* Y$_{4}$N$_{3}$F (space group Cmmm, No. 65): r²SCAN V$_{zz}$(F) 0.35 ×10²¹ V/m², EFG asymmetry parameter η at the F site 0.98
* Hf$_{2}$NbAl (space group P4/mmm, No. 123): r²SCAN bulk modulus B$_{0}$ 121 GPa
* Mg$_{16}$AuZn$_{12}$ (space group Cm, No. 8): r²SCAN Au 5d partial density of states at the Fermi level per eV per Au atom 0.040, Zn 3d partial density of states at the Fermi level per eV per Zn atom 0.006
* NaAgGeF$_{6}$ (space group P-31c, No. 163): r²SCAN calculated direct band gap 3.02 eV
* Sr$_{2}$Mg$_{3}$Ga$_{2}$ (space group C2/m, No. 12): r²SCAN Bader partial charge averaged over Sr sites 1.26 e, Bader partial charge averaged over Mg sites 0.93 e, Bader partial charge averaged over Ga sites -2.65 e
* Sc$_{4}$GaC$_{2}$Sb (space group P-6m2, No. 187): r²SCAN ΔE$_{f}$ -0.8 eV per atom
* K$_{2}$PbThTe$_{4}$ (space group P2/m, No. 10): r²SCAN+rVV10 cell volume per atom 38 Å^3/atom
* K$_{3}$MgTi$_{7}$O$_{16}$ (space group P1, No. 1): r²SCAN+U Bader partial charge averaged over K sites 0.88 e, Bader partial charge averaged over Mg sites 1.76 e, Bader partial charge averaged over Ti sites 2.30 e, Bader partial charge averaged over O sites -1.28 e
* RbNaTeBr$_{6}$ (space group P312, No. 149): r²SCAN+rVV10 shifted to the HSE06 gap long-wavelength limit of the optical refractive index n$_{∞}$ 2.05, electronic part of the relative permittivity (ε$_{el}$) 4.20, RI at 589 nm 2.21, double refraction at long wavelengths 0.002, birefringence value (Δn) at λ = 589 nm 0.012, ν$_{d}$ 7.4
* VSb (space group Pnma, No. 62): r²SCAN Bader partial charge averaged over V sites 0.93 e, Bader partial charge averaged over Sb sites -0.93 e
* Zr6MnSi2 (space group P-62m): r²SCAN color coordinate L* 78, CIELAB a* 1, CIE 1976 b* coordinate 3, chroma (C*$_{ab}$) 3
* LaScSb (space group P4/nmm, No. 129): r²SCAN+rVV10 La 5d partial density of states at the Fermi level per eV per La atom 0.46, La 4f partial density of states at the Fermi level per eV per La atom 0.067, Sc 3d partial density of states at the Fermi level per eV per Sc atom 0.95, Sb 5s partial density of states at the Fermi level per eV per Sb atom 0.007, Sb 5p partial density of states at the Fermi level per eV per Sb atom 0.062
* ScSnF$_{5}$ (space group Immm, No. 71): r²SCAN m$_{e}$*[100] 0.63 m₀, electron m* (∥ b) 0.73 m₀, effective electron mass in the c direction 3.8 m₀
* Ti$_{4}$CoNi (space group P4/mmm, No. 123): r²SCAN product of resistivity and electron mean free path along the least favourable axis 16.4 ×10⁻¹⁶ Ω m², current spin polarization 19 %
* Ba$_{4}$PdPt$_{3}$ (space group Pmm2, No. 25): r²SCAN 44 component of the elastic stiffness tensor in Voigt notation 21.5 GPa, 55 component of the elastic stiffness tensor in Voigt notation 16.8 GPa, 66 component of the elastic stiffness tensor in Voigt notation 19.4 GPa
* trigonal Ga$_{2}$Rh$_{2}$HfMg (space group P$\bar{3}$m1, trigonal): r²SCAN volume-normalized absorption cross section of a small nanosphere in water (400–700 nm) 19 μm²/μm³, volume-normalized absorption cross section of a small nanosphere in water (700–1350 nm) 5.6 μm²/μm³